Calculated properties

When indium phosphate [Imma, No. 74] is calculated with r²SCAN, the magnetization M is 0.00 μB per atom.